Simulation summary

Q: What does r²SCAN give for bulk self-diffusion of tungsten (remark: this method missed its lab check)?
A: The migration barrier of the W vacancy is 1.92 eV and the migration barrier of the W self-interstitial is 0.00 eV.